Task: estimate the r2SCAN meta-GGA result for intermetallic Ru4Al13 (C2/m, monoclinic).
Answer: mean Bader charge (Ru) -5.13 e and mean Bader charge (Al) 1.58 e

Q: What does r2SCAN meta-GGA give for Y3Pd2Si4 (C2/m)?
A: The mean Bader charge (Y) is 1.76 e, the mean Bader charge (Pd) is -1.42 e and the mean Bader charge (Si) is -0.62 e.

Task: estimate the r2SCAN meta-GGA result for Sr2Mg4Sn3Ge (P-4m2).
Answer: mean Bader charge (Sr) 1.39 e, mean Bader charge (Mg) 1.47 e, mean Bader charge (Sn) -2.37 e and mean Bader charge (Ge) -1.55 e

Task: estimate the r2SCAN meta-GGA result for W2Rh3B5 (Imm2).
Answer: mean Bader charge (W) 1.15 e, mean Bader charge (Rh) -0.35 e and mean Bader charge (B) -0.25 e

Task: estimate the r2SCAN meta-GGA result for Mg2InTaN4 (I-42m).
Answer: mean Bader charge (Mg) 1.70 e, mean Bader charge (In) 1.52 e, mean Bader charge (Ta) 2.46 e and mean Bader charge (N) -1.85 e

Task: estimate the r2SCAN meta-GGA result for intermetallic HfZrNi6 (P63/mmc, hexagonal).
Answer: mean Bader charge (Hf) 1.64 e, mean Bader charge (Zr) 1.59 e and mean Bader charge (Ni) -0.54 e

Task: estimate the r2SCAN meta-GGA result for TaVRu2 (P4/mmm).
Answer: mean Bader charge (Ta) 1.04 e, mean Bader charge (V) 1.16 e and mean Bader charge (Ru) -1.10 e

Q: What does r2SCAN meta-GGA give for intermetallic LaMg9Pd3 (C2/m, monoclinic)?
A: The mean Bader charge (La) is 1.11 e, the mean Bader charge (Mg) is 1.10 e and the mean Bader charge (Pd) is -3.67 e.